DFT results

Formula, Symmetry, Theory, Result
Be2CdHgS4, "I-4, #82", PBEsol, m_h* (harmonic average over directions) 0.498 m_0; Hill shear modulus 34.43 GPa; Hill-averaged Young's modulus 89.90 GPa; elastic stiffness c11 114.3 GPa; elastic stiffness c12 64.71 GPa
Mg5S4Te, "I-4m2, #119", PBEsol, m_h* (harmonic average over directions) 0.609 m_0; Hill shear modulus 15.75 GPa; Hill-averaged Young's modulus 42.98 GPa; elastic stiffness c11 82.42 GPa; elastic stiffness c12 32.94 GPa
Ti2N2S, "I4/mmm, #139", r²SCAN, m_h* (harmonic average over directions) 0.440 m_0
Cu2ZnSiS2Se2, "Fmm2, #42", SCAN+rVV10, m_h* (harmonic average over directions) 0.463 m_0